First-principles data

r2SCAN molecular dynamics run on chlorinated monoclinic-phase HfO2(-111), 2.3 nm⁻² terminal Cl plus 6.9 nm⁻² bridging Cl, recoil ejection of HfCl3 from the surface, collective outward surface-normal recoil of 17.21 eV on HfCl3 with its co-shared ligands, 4 Hf-O and 5 Cl-Hf substrate bonds, Hf 2.16 Å below the highest atom, 1.31 nm² cell, 0 K, one trajectory (remark: may be off, as the trajectory didn't conserve energy well) finished: out-of-plane translational kinetic energy of the HfCl3 group at time 15.9 fs = 14.85 eV, out-of-plane translational kinetic energy of the HfCl3 group at time 32.57 fs = 11.66 eV, out-of-plane translational kinetic energy of the HfCl3 group at time 52.89 fs = 9.31 eV, out-of-plane translational kinetic energy of the HfCl3 group at time 73.44 fs = 7.30 eV, out-of-plane translational kinetic energy of the HfCl3 group at time 97.57 fs = 5.29 eV, out-of-plane translational kinetic energy of the HfCl3 group at time 124.53 fs = 3.72 eV